Simulation summary

r²SCAN predicts that the (110) Mg1 S4 Yb2 surface (Fd3̄m) (top layer half a layer of YbS₂, then YbMgS₂, from the bulk band edges) has an E_vac − E_CBM of 5.16 eV.
r²SCAN predicts that the (201̄) Cu2 S1 Te2 Zr1 surface (C2/m) (top layer TeS, then Zr, from the bulk band edges) has an E_vac − E_CBM of 4.12 eV.
r²SCAN predicts that the (110) surface of Bi2CuO4 (P4/ncc) (ending in half a plane of Bi over 2 O, from the bulk band edges) has an E_vac − E_CBM of 2.61 eV.
r²SCAN gives the (110) gallium monoarsenide surface (top layer GaAs, then GaAs, from the bulk band edges) an E_vac − E_CBM of 4.16 eV. Experimentally, it has an electron affinity of 4.07 eV (single crystal, (110) face, photoelectric threshold minus gap).
r²SCAN gives the (103) Ag2 Be1 S4 Sn1 surface (I4̄2m) (top layer Ag, then S, from the bulk band edges) an E_vac − E_CBM of 4.80 eV.
HSE06 predicts that the (100) ordered RuSe₀.₅S₁.₅ surface (P2₁) (top layer 2 S, then Ru, from the bulk band edges) has an E_vac − E_CBM of 4.40 eV.
r²SCAN predicts that the (110) chalcopyrite copper thiogallate surface (top layer CuGaS₂, then CuGaS₂, from the bulk band edges) has an E_vac − E_CBM of 4.08 eV.
HSE06 gives the (101) Ga4 Sb2 Se1 Sn1 surface (I4̄2m) (top layer half a layer of Sn, then Ga, from the bulk band edges) an E_vac − E_CBM of 3.97 eV.
HSE06 predicts that the (111) lutetium dititanate surface (C2/m) (top layer O, then O and Lu, from the bulk band edges) has an E_vac − E_CBM of 1.88 eV.
HSE06 predicts that the (11̄0) Nb2 Se9 surface (P1̄) (top layer Se, then Se and Se, from the bulk band edges) has an E_vac − E_CBM of 3.78 eV.
r2SCAN+rVV10 predicts that the (211) surface of BaS (Pm-3m) (ending in half a plane of BaS over BaS, from the bulk band edges) has an E_vac − E_CBM of 2.29 eV. Measurements on BaS (cubic, Fm-3m) find an electron affinity of 0.84 eV (800 K).
HSE06 predicts that the (011) In1 S4 Sc1 Zn1 surface (Imma) (top layer half a layer of In, then Zn, from the bulk band edges) has an E_vac − E_CBM of 3.42 eV.
r²SCAN predicts that the (110) surface of Ba3BiRuIrO9 (Cc) (ending in BaBi1.5 (out of Ba2Bi2) over O, 2 O and 2 O, from the bulk band edges) has an E_vac − E_CBM of 2.42 eV.
HSE06 predicts that the (103) surface of Ca3Al2O6 (I4/mmm) (ending in O over Ca, from the bulk band edges) has an E_vac − E_CBM of 1.94 eV.
HSE06 predicts that the (101) tetragonal double perovskite strontium zinc tungstate surface (top layer half a layer of Zn, then O, from the bulk band edges) has an E_vac − E_CBM of 1.39 eV.
HSE06 gives the (101) surface of marcasite-type RuTe2 (Pnnm) (ending in Te over Ru, from the bulk band edges) an E_vac − E_CBM of 3.79 eV.